Simulation summary

* NbTiO4 [Cmmm, #65], (100)-oriented surface, 6.6 Å film: r²SCAN surface energy γ 0.68 J/m²
* NiCoSi4 [R-3m, #166], (11-20)-oriented surface, 7.6 Å film: MACE-MPA-0 (machine-learned potential) surface energy γ 1.38 J/m²
* In [I4/mmm], (101) surface, 13.5 Å film: GGA-PBEsol surface energy γ 0.42 J/m² [experimental value: In (I4/mmm): mean surface energy 0.674 J/m² (high temperature, near melting point)]
* 2H-NbLiS2, (11-20)-oriented surface, 6.7 Å film: GGA-PBEsol surface energy γ 1.68 J/m²